r2SCAN, averaged at 300 K gives LaCoO3 (P-1) an average effective mass of holes of 4.02 m0. a calculation of effective masses (r2SCAN on HSE06+D3's structure, without spin-orbit coupling) gives ZrTiS4 (P2/m) an average effective mass of holes of 0.52 m0, a m_h* along the lightest direction of 0.20 m0, a maximum eigenvalue of the hole effective-mass tensor of 2.32 m0, a hole DOS mass of 1.34 m0, a vertical energy spacing from the valence band edge to the next band below of 0.22 eV and a closest approach in energy of the top valence band to the next lower band around the VBM of 0.14 eV. r2SCAN+rVV10, averaged at 300 K gives V2O5 (C2/m) an average effective mass of holes of 3.71 m0.